DFT results

rev-vdW-DF2 predicts that triclinic SeSO4Cl2 (space group P1) has an E_f of -0.5 eV atom⁻¹.
DFT (r2SCAN) predicts that rhombohedral RbCoS2 (space group R-3m) has an E_f of -0.7 eV atom⁻¹.
DFT-PBE gives CrSeF (space group I4/m) an E_f of -1.4 eV atom⁻¹.
DFT (r2SCAN) gives tetragonal HfTiNi6 (space group P4/mmm) an E_f of -0.5 eV atom⁻¹.
r2SCAN+rVV10 gives orthorhombic Zn3Al2Sb2Te3 (space group Imm2) an E_f of -0.4 eV atom⁻¹.
hybrid DFT (HSE06) gives monoclinic PbB26O40 (space group C2) an E_f of -2.4 eV atom⁻¹.
DFT (r2SCAN) gives KMoReO6 (space group P42/mmc) (no spin) an E_f of -2.0 eV atom⁻¹.
DFT (r2SCAN) gives monoclinic Li5PrO4 (space group C2/m) an E_f of -2.3 eV atom⁻¹.
r2SCAN+U predicts that CuFeF6 (space group P2/c) has an E_f of -2.2 eV atom⁻¹.
DFT (r2SCAN) gives KFe2Te2 (space group Cmmm) an E_f of -0.5 eV atom⁻¹.
DFT-PBE predicts that tetragonal Mn2SnO6 (space group P4_2/mnm) has an E_f of -1.6 eV atom⁻¹.
DFT-PBE gives tetragonal CsNi2Te2 (space group I4/mmm) an E_f of -0.4 eV atom⁻¹.
r2SCAN+rVV10 predicts that trigonal Tl2MnTeO6 (space group P-31c) has an E_f of -1.4 eV atom⁻¹.
rev-vdW-DF2 predicts that tetragonal Zr2AgH2 (space group I4/mmm) has an E_f of -0.3 eV atom⁻¹.
DFT (r2SCAN) predicts that Fe2Se3 (space group Cc) has an E_f of -0.3 eV atom⁻¹.
DFT (r2SCAN) predicts that BaAu2O2 (space group I41/amd) has an E_f of -1.3 eV atom⁻¹.